HSE06-D3(BJ)//r2SCAN+rVV10 run on non-crystalline SiO2 with 4.1 surface OH groups per square nanometer, reaction O-H* + RuCpEt(CO)2 → O-RuEt(CO)2* + CpH (RuCpEt(CO)2 = dicarbonyl(cyclopentadienyl)(ethyl)ruthenium), 1.45 nm² supercell (remark: r2SCAN+rVV10 missed its lab check on barriers; one patch of a glass that a learned potential made; the reference surface relaxed to a lower form; the slab has a lower form) finished: energy of the transition state with respect to the separated reactants = 0.48 eV
r2SCAN+rVV10 run on amorphous Si3N4, surface groups: 4.3 NH2/nm² + 4.3 NH/nm², reaction N-H* + MoO2Cl2 → N-MoO2Cl* + HCl at a full inhibitor layer of pinacolborane (bound by HBpin + H* → BC6H12O2* + H2; 1.7 per nm²), 1.16 nm² supercell (remark: not checked against measurements; an unconfirmed saddle; its edge-sharing tetrahedra may be unusually reactive; one patch of a glass that a learned potential made; the slab has a lower form) finished: energy of the transition state with respect to the separated reactants = 0.33 eV, activation energy Ea referenced to the adsorbed state = 1.24 eV
r2SCAN+rVV10 run on clean (0001) surface of ruthenium, reaction [C2H5O]* + HfCp(NMe2)3 → NMe2* + [C2H5O]Hf(C5H5)(NMe2)2 (HfCp(NMe2)3 = (cyclopentadienyl)tris(dimethylamido)hafnium) at a full inhibitor layer of ethanol (bound by EtOH → C2H5O* + ½ H2; 5.7 per nm²), less one molecule per cell,, 1.57 nm² supercell (remark: not checked against measurements; from a constrained structure, not a true saddle; the products lie above the transition state) finished: energy of the transition state with respect to the separated reactants = 0.08 eV